First-principles data

YFeNi4 in P-6m2 by r2SCAN (remark: doubtful: it includes the strain energy of another functional's geometry) → formation energy -0.23 eV atom⁻¹
ordered W0.5Mo0.5Te2 in Cm, nanosheet, 1L nanosheet by LDA (remark: doubtful: it includes the strain energy of another functional's geometry) → formation energy -0.13 eV atom⁻¹
ordered Si0.5Ge2.5N4 in Cc by PBE+D3(BJ) (remark: doubtful: it includes the strain energy of another functional's geometry) → formation energy -0.32 eV atom⁻¹
SrNi2Ge2 in I4/mmm by SevenNet-l3i5 (machine-learned potential) → formation energy -0.53 eV atom⁻¹
ordered Ga0.5Al0.5P in Pmn2_1 by LDA → formation energy -0.49 eV atom⁻¹
LaYGeI2 in R3m, sheet, 1 layer by PBE+D3(BJ) → formation energy -1.40 eV atom⁻¹
LaGe2TaO8 in I-4m2 by PBE (remark: doubtful: it includes the strain energy of another functional's geometry) → formation energy -2.22 eV atom⁻¹
GeSnSi2O8 in Pmmm by PBE → formation energy -1.97 eV atom⁻¹
InGaSc4N6 in Cm by PET-OMat-S (machine-learned potential) → formation energy -1.23 eV atom⁻¹
Li4AgCl5 in I4/mmm by LAK (remark: doubtful: it includes the strain energy of another functional's geometry) → formation energy -1.85 eV atom⁻¹
ordered Cs0.25Rb0.75F in Pm-3m by PBEsol → formation energy -2.65 eV atom⁻¹
CaMg2AsN in C2/m by PET-MAD-S 1.6 (machine-learned potential) → formation energy -0.93 eV atom⁻¹
Mg2AsBr in R3m by PBEsol → formation energy -0.74 eV atom⁻¹
InGa3Al2N6 in Cm by PBE → formation energy -0.62 eV atom⁻¹
CrPS4 in C2/m by r2SCAN (remark: doubtful: it includes the strain energy of another functional's geometry) → formation energy -0.62 eV atom⁻¹
ilmenite MgTiO3 by SevenNet-0 (machine-learned potential) → formation energy -3.00 eV atom⁻¹ [observed: formation enthalpy -1573 kJ/mol (geikielite, rhombohedral, 298 K)]
ordered GaTe0.5Se0.5 in P6_3mc, nanosheet, 1L nanosheet by PET-MAD-S 1.6+D3(BJ) (machine-learned potential) → formation energy -0.47 eV atom⁻¹
TaS2 in R-3m, nanosheet, 1L nanosheet by PET-OMAD-S (machine-learned potential) (remark: doubtful: it includes the strain energy of another functional's geometry) → formation energy -1.09 eV atom⁻¹
B1 NbC by PBEsol → formation energy -0.64 eV atom⁻¹ [observed: formation enthalpy -140.6 kJ/mol, or -0.7286 eV/atom (fcc, 298 K)]
4Ha-NbSe2 by PBEsol (remark: doubtful: it includes the strain energy of another functional's geometry) → formation energy -0.87 eV atom⁻¹
Ni8As6BiSb in Fmm2 by SevenNet-l3i5 (machine-learned potential) → formation energy -0.24 eV atom⁻¹
SnSi2C3 in Imm2, nanosheet, 1L nanosheet by LDA → formation energy 0.64 eV atom⁻¹
AlGa3P2As2 in Fmm2 by r²SCAN+D3(BJ) (remark: doubtful: it includes the strain energy of another functional's geometry) → formation energy -0.51 eV atom⁻¹
beta-FeB in Pnma by PBEsol → formation energy -0.43 eV atom⁻¹ [observed: formation enthalpy -17 kcal/mol (298 K)]